Simulation summary

HSE06 + Boltzmann transport with a constant mean free path gives Li3Tl [Fm-3m] (r2SCAN structure) (remark: the same calculation in r2SCAN missed its lab check) an effective carrier density derived from the magnitude of the averaged Hall coefficient at 295 K of 10.0 ×10²² cm⁻³ and a ratio of Hall mobility to mean free path (in nm) at 295 K of 0.605 cm²/Vs.
ωB97M-V//r²SCAN+rVV10 predicts that the reaction Zn(CH3)2(g) → ZnCH3* + CH3* (dissociative adsorption) at the two atoms of one dimer (bare As and bare As) on clean GaAs(001)-β2(2×4) (the dimer is a top one, 2.55 nm² cell) (remark: r2SCAN+rVV10 missed its lab check on barriers; a lower path may exist) has an activation barrier from the adsorbed state of 1.94 eV, an energy of the transition state above the separated reactants of 1.46 eV, an energy barrier of the reverse step of 2.26 eV and an Ea,overall (largest energy increase from any state to a later one) of 1.94 eV.
TASK gives an S vacancy near the interface of amorphous HfO2 on monolayer MoS2 (interface 2, 1.5 Å into the single-layer MoS2, bonded to 3 Mo) (remark: one site in one model; a broken-symmetry spin state; the same calculation in HSE06 missed its lab check) a spacing of the (q/q−1) and (q+1/q) charge transition levels, U_eff = ε(q/q−1) − ε(q+1/q), at q = 0 of 1.27 eV and a spacing of the (q/q−1) and (q+1/q) charge transition levels, U_eff = ε(q/q−1) − ε(q+1/q), at q = -1 of 0.52 eV.
PBEsol (partly with r²SCAN force constants) + T-matrix and Boltzmann transport predicts that Rh on C's site in 4H-SiC [P63mc] (4H polytype, quasi-cubic (k) C site, charge +1, no free-carrier scattering, 1e20 defects/cm³, averaged over directions) (remark: the same calculation in r2SCAN missed its lab check on dopants that give free carriers; the defect's scattering is probably a little low; from a small supercell, whose images affect the defect strongly) has a lattice thermal conductivity at 300 K with defect scattering from force-constant changes only of 198 W/(m·K).
r²SCAN + harmonic transition-state theory predicts that a defect-free O site near the amorphous Al2O3/bixbyite In2O3(001) heterointerface (3.1 Å into the amorphous Al2O3 from interface 2, total charge +1, reaction: O-H → H on another O, sought towards the channel's middle) (remark: one path at one site in one model; may include a change elsewhere in the stack; an end point may not be fully relaxed; the products have a lower arrangement; only H's modes are counted; no tunnelling; not checked against measurements) has a kr,H/kr,D at 125 °C of 3.5 and a kr,H/kr,D at 400 °C of 2.3.
ωB97X-D3(BJ) gives gaseous Sb(OH)3 (name: trihydroxoantimony) a smallest antimony–oxygen internuclear separation (central atom to ligand) of 1.944 Å, a maximum Sb–O distance (central atom to ligand) of 1.959 Å, a smallest angle subtended at antimony by two bonded oxygen atoms of 89 ° and a θ_max(O–Sb–O) of 100 °.
r2SCAN predicts that a Zn atom (bonded to 4 O; 3.94 Å from the defect) at interstitial H (charge +1; as a hydroxyl; nearest metals Ga at 2.4 Å, Ga at 2.4 Å, Ga at 2.9 Å, Ga at 3.1 Å and Ga at 3.7 Å) in amorphous Ga-Zn-O with Ga:Zn = 1:1 (remark: not checked against measurements; a learned potential made the glass; without the cell's charged background, about 0.2 eV higher per unit of positive charge; with the core hole its sign may differ) has an initial-state zinc 1s core-electron binding energy minus its mean value in the film without defects of -0.06 eV and a ΔEB(Zn 1s, initial state) with respect to the same site in the defect-free cell of 0.07 eV.
HSE06-D3(BJ)//r²SCAN+rVV10 gives the etch step (*Ge)(*GeH)2GeH + H2O(g) + H2O(g) → (*Ge)(*GeH)2Ge(OH) + H2(g) + H2O(g) (H2O replacing H, with a second H2O as the proton's relay) on Ge(110) with a monolayer of H (one on each outermost Ge atom) (cell area 1.36 nm²) (remark: r2SCAN+rVV10 missed its lab check on barriers) an energy barrier from the adsorbed reactants to the transition state of 1.80 eV, a ΔETS vs. isolated reactants of 1.31 eV and a reverse barrier from the adsorbed products of 1.63 eV.
RPBE on rescaled r²SCAN geometries gives a free-standing [111] nanowire (d = 0.96 nm) of RhAl (rhodium aluminide) [Pm-3m] (modeled as a periodic Al14Rh14 cell of 28 atoms) (remark: this method missed its lab check on elements' work functions) a Φ of 4.44 eV.
CCSD(T)//ωB97X-D3(BJ) predicts that the loss of F⁻ from IF5 on gas-phase electron attachment to leave neutral IF4 (remark: not checked against measurements) has a thermodynamic threshold (T = 0 K) of 0.63 eV.
rev-vdW-DF2//r²SCAN+rVV10 gives the reaction O-H* + O-ZnEt* → (O)2Zn* + C2H6 (later ligand exchange; following O-H* + ZnEt2 → O-ZnEt* + C2H6; the grafted Zn is bonded to two O of the surface) on amorphous InGaZnO4 with 6.9×10¹⁴ OH/cm² (1.16 nm² supercell) (remark: not checked against measurements; one patch of a glass that a learned potential made) a reaction energy to separated products at the most favourable site found of 0.97 eV.
transition-state theory on rev-vdW-DF2//r²SCAN+rVV10 predicts that the reaction O-H* + HfCp2Me2 → O-Hf(C5H5)2Me* + CH4 (HfCp2Me2 = bis(cyclopentadienyl)dimethylhafnium) on hydroxylated (-111) surface of monoclinic ZrO2, with 4.5 bridging OH groups per nm² (1.33 nm² slab cell, gas phase at 10 Pa) (remark: this method missed its lab check on sticking probabilities) has a log10 of the rate constant of the reverse reaction in s⁻¹ at 250 °C of -7.3 and a log10 of the reaction probability per surface collision at 250 °C of -2.1.
HSE06 predicts that a vanadium dopant on a gallium site in GaP (gallium phosphide) (remark: this method missed its lab check) has a most positive stable charge state of 0.00 e and a lower limit of the stable charge states of -1 e.
a collision-limit estimate on ωB97M(2)//PBE0-D3(BJ) predicts that the gas-phase reaction SnPhCl3 → SnCl3 + Ph (remark: not checked against measurements) has a log10(k∞,max/s⁻¹) at 200 °C of -17.3, a log10(k∞,max/s⁻¹) at 300 °C of -10.9 and a log10(k∞,max/s⁻¹) at 400 °C of -6.5.
r²SCAN-D4/SMD//B3LYP-D4 predicts that the aqueous-phase Br2 oxidation of the Si(SiH3)2(OH)-SiH3 cluster model of Si at its Si-Si bond (single-step oxidation in 1 M etchant, 3 extra water molecules treated explicitly) (remark: this method missed its lab check) has a Gibbs energy of the transition state relative to the separated reactants (2 Si-Br bonds form, Si-Si breaks and Br-Br breaks, 25 °C) of 40.7 kJ/mol and a relative Gibbs energy of the post-reaction complex (25 °C, separated reactants as zero) of -305.3 kJ mol⁻¹.
ωB97M-V//ωB97X-D3(BJ) gives the gas-phase dissociation Ru(CO)4(SMe2)⁺ → Ru(CO)4 + Me2S⁺ (remark: not checked against measurements) a dissociation energy (T = 0 K) of 3.00 eV.
rev-vdW-DF2 predicts that the surface reaction cyclo[C(CHCH2)CH(O)CHCHCHCH](ads) → cyclo[C(CHCH)CH(O)CHCHCHCH](ads) + H(ads) on Ru(10-15) has a breaking C-H bond distance at the TS of 1.69 Å, a transition-state imaginary-mode wavenumber with immobile slab atoms, sign dropped of 788 cm-1, a net adsorbate charge at the transition state from Bader analysis of -1.21 e and a zero-point energy contribution to the forward activation barrier of -0.22 eV.
ωB97X-D3(BJ) gives gas-phase ligand exchange between Si(CH3)4 and AlH3 to form SiH(CH3)3 and AlH2(CH3) an activation entropy ΔS‡ at 298 K and 1 bar for the singlet pathway from isolated reactants of -145.2 J/(mol K) and a vibrational zero-point component of Δ‡H on the singlet PES referenced to the separated reactants of 13.7 kJ mol⁻¹.
B3LYP-D4/C-PCM gives the first transition state in the aqueous cleavage of the Si-O bond of Si(OH)-O at a bridgehead of the cage Si(OSiH2O)3SiH (a cluster model of SiO2) by H3PO4 (3 further explicit waters, etchant at 1 mol/L, associative path; at this point: Si-O forms) a distance between the central Si and the leaving O of 1.690 Å, an imaginary frequency magnitude of 107 cm-1, a d(Si–O) of the forming bond of 2.260 Å and an angle between the forming bond and the leaving-group bond of 178 °.
r²SCAN+rVV10 predicts that antipolar orthorhombic (Pbca) HfO2 with In on 6.25% of the cation sites and compensating vacancies on 1.56% of the O sites (stress-free, one quasi-random Hf30In2O63 cell) has a cell volume normalized per cation site of 33.05 Å³.
rev-vdW-DF2 predicts that the reaction Al(EtCp)Cl2* → Al(EtCp)Cl* + Cl* on Al/Ni-terminated NiAl(110) (remark: this method puts whole depositions too far uphill) has an energy of reaction with all species adsorbed separately of 0.18 eV.
transition-state theory on HSE06-D3(BJ)//r²SCAN+rVV10 predicts that the reaction C6H9* + H* → BuCCH at a full inhibitor layer of 1-hexyne (bound by BuCCH + OH* → C6H9* + H2O; 5.0 per nm²) on amorphous HfO2 with 6.7 OH per 100 Å² of surface (surface cell area 1.19 nm²) (remark: r2SCAN+rVV10 missed its lab check on layers' densities and losses; one patch of a glass that a learned potential made; the reference surface relaxed to a lower form) has an activation energy of the forward reaction from the local Arrhenius slope at 250 °C of 0.69 eV, a log10 of the forward rate constant in s⁻¹ at 250 °C of 6.9, a log10 of the rate constant of the reverse reaction in s⁻¹ at 250 °C of 6.0 and a decadic logarithm of the rate constant for release of the gaseous product from the surface in s⁻¹ at 250 °C of 12.8.
CCSD(T)//PBE0-D3(BJ) gives the gas-phase reaction TaCl4(dmae) → TaCl4 + dmae (dmae: 2-dimethylaminoethoxo) (remark: not checked against measurements) a bond dissociation energy at 298 K (as an enthalpy) of 496.5 kJ mol⁻¹.
r²SCAN+rVV10 predicts that the reaction O-Si(nPr)(OMe)2* + H2O + H2O → O-Si(nPr)(OH)(OMe)* + MeOH + H2O (co-reactant's ligand exchange; following O-H* + Si(nPr)(OMe)3 → O-Si(nPr)(OMe)2* + MeOH; the grafted Si is bonded to one O of the surface) on hydroxylated (101) surface of α-cristobalite SiO2, 4.9 OH nm⁻², all single silanols (1.63 nm² supercell) (remark: not checked against measurements) has a joint adsorption energy of the two molecules in the pre-reaction state, bound if negative of -1.25 eV, a reaction energy ΔE, separated reactants → separated products of 0.05 eV, an overall reaction energy at the best site found, separated reactants to separated products of -0.04 eV, a reaction energy ΔE, separated reactants → adsorbed products (before desorption) of -1.04 eV and an E(both gaseous products desorbed) − E(both adsorbed) of 1.09 eV.